First-principles data

crystal & symmetry & system & method & relative energy E$_{rel}$ (reference: P3m1 structure) [meV atom⁻¹] \\
\hline
4H-SiC & P63mc & started as P63mc & GFN1-xTB (tight binding) & 4.48 \\